Computed values

crystal & symmetry & case & theory & remark & result & expt. \\
\hline
ordered Mg$_{0.25}$Cd$_{0.25}$Zn$_{0.5}$S & Amm2, #38 & under biaxial strain of +2.4% in the (010) plane & PBEsol & - & harmonic mean of the directional hole effective masses 0.408 m0; E$_{strain}$ 8.621 meV per atom; average in-plane stress (σ$_{xx}$ + σ$_{yy}$)/2 (tensile > 0) 2.799 GPa & - \\
ordered ScTa$_{0.5}$Nb$_{0.5}$O$_{4}$ & P2, #3 & -1.2% [100] uniaxial strain & PBEsol & doubtful & harmonic mean of the directional hole effective masses 1.984 m0 & - \\
iron arsenic sulfide & P2$_{1}$/c, #14 & under biaxial strain of -2% in the (100) plane & PBEsol & doubtful: the k-points may have missed a band edge, or a crossing of bands & harmonic mean of the directional hole effective masses 0.909 m0 & - \\
ScAl3O6 & P-3m1 & at 12 GPa & TPSS & - & harmonic mean of the directional hole effective masses 0.816 m0 & - \\
In$_{3}$P$_{2}$As & Cc, #9 & - & PBEsol & doubtful: the gap is so narrow that the bands may be inverted & harmonic mean of the directional hole effective masses 0.053 m0 & - \\
cubic cadmium sulfide & F$\bar{4}$3m, #216 & biaxially strained by +3% in the (111) plane, cell otherwise fixed & LDA & - & harmonic mean of the directional hole effective masses 0.229 m0 & unstrained CdS (wurtzite, P63mc): hole mass = 0.8 m_e \\
ordered Sn$_{0.5}$Ge$_{0.5}$HfO$_{4}$ & Cmm2, #35 & under 2 GPa & PBE & - & harmonic mean of the directional hole effective masses 1.883 m0 & - \\
GeBiSbTe4 & R3m & -1.5% biaxial strain in the (0001) plane & rev-vdW-DF2 & doubtful: the gap is so narrow that the bands may be inverted & harmonic mean of the directional hole effective masses 0.441 m0 & - \\
SnSi$_{2}$O$_{6}$ & C222, #21 & - & PBE & doubtful & harmonic mean of the directional hole effective masses 1.984 m0 & - \\
YScGa$_{2}$N$_{4}$ & R$\bar{3}$m, #166 & - & WC & - & harmonic mean of the directional hole effective masses 0.672 m0 & - \\
ordered W$_{0.5}$Mo$_{0.5}$Te$_{2}$ & P$\bar{3}$m1, #164 & under biaxial strain of -1.6% in the (0001) plane & LDA & - & harmonic mean of the directional hole effective masses 0.588 m0 & - \\
matlockite-type SrFCl & - & - & PBE & doubtful & harmonic mean of the directional hole effective masses 1.647 m0 & - \\
PtPdSe2S2 & P21/c & - & PBEsol & - & harmonic mean of the directional hole effective masses 0.651 m0 & - \\
HfZr2TiO8 & Pmm2 & - & PBE & doubtful & harmonic mean of the directional hole effective masses 1.245 m0 & - \\
HfTi2SiO8 & Pmmm & - & PBEsol & - & harmonic mean of the directional hole effective masses 2.313 m0 & - \\
cubic perovskite lead titanate & - & - & PBE & - & harmonic mean of the directional hole effective masses 0.441 m0 & - \\
TiO2(B) & C2/m & +3.6% uniaxial strain along [001] & PBE & doubtful & harmonic mean of the directional hole effective masses 3.687 m0 & unstrained TiO2 (anatase, I41/amd): hole mass = 0.8 m_e (298 K) \\
InGa$_{2}$N$_{3}$ & Imm2, #44 & - & PBE & - & harmonic mean of the directional hole effective masses 0.199 m0 & - \\
ScInN2 & C2/m & -1% biaxial strain in the (001) plane & LDA & doubtful & harmonic mean of the directional hole effective masses 0.550 m0 & - \\
Rb$_{3}$Ca$_{2}$Cl$_{7}$ & I4/mmm, #139 & - & revPBE+D3(BJ) & - & harmonic mean of the directional hole effective masses 2.368 m0 & - \\
cadmium metastannate & C2/m, #12 & under biaxial strain of -1.2% in the (001) plane & PBEsol & doubtful & harmonic mean of the directional hole effective masses 3.711 m0 & - \\
SnGeS4 & P3m1 & - & r²SCAN+D3(BJ) & doubtful & harmonic mean of the directional hole effective masses 0.813 m0 & - \\
lead sulfide & - & 2D sheet & MS2 & - & harmonic mean of the directional hole effective masses 0.174 m0 & - \\
HfO2 & Pca21 & at 10 GPa & r2SCAN & - & harmonic mean of the directional hole effective masses 2.042 m0 & - \\
cadmium germanium phosphide chalcopyrite & - & - & PBE & - & harmonic mean of the directional hole effective masses 0.158 m0 & - \\
Y2BiSbO7 & Imma & - & BLYP & doubtful & harmonic mean of the directional hole effective masses 1.819 m0 & - \\
Al$_{6}$P$_{5}$As & C222, #21 & - & LDA & - & harmonic mean of the directional hole effective masses 0.323 m0 & - \\
Hf3TiO8 & C222 & +1% biaxial strain in the (001) plane & PBE & doubtful & harmonic mean of the directional hole effective masses 3.175 m0 & - \\
ordered Hf$_{0.75}$Zr$_{0.25}$S$_{1.25}$Se$_{0.75}$ & Cm, #8 & under biaxial strain of -0.5% in the (100) plane & r²SCAN+D3(BJ) & - & harmonic mean of the directional hole effective masses 0.298 m0; E$_{strain}$ 0.624 meV per atom; average in-plane stress (σ$_{xx}$ + σ$_{yy}$)/2 (tensile > 0) -0.839 GPa & - \\
TiGeO$_{4}$ & Pmmm, #47 & -1% [100] uniaxial strain & GLLB-SC & - & harmonic mean of the directional hole effective masses 2.071 m0 & - \\
In2GaAlO6 & Cm & +0.5% biaxial strain in the (100) plane & PBE & doubtful & harmonic mean of the directional hole effective masses 3.711 m0 & - \\
Sc$_{4}$Al$_{3}$N$_{7}$ & Immm, #71 & under biaxial strain of +1.2% in the (001) plane & PBEsol & - & harmonic mean of the directional hole effective masses 0.461 m0; E$_{strain}$ 4.467 meV per atom; average in-plane stress (σ$_{xx}$ + σ$_{yy}$)/2 (tensile > 0) 6.042 GPa & - \\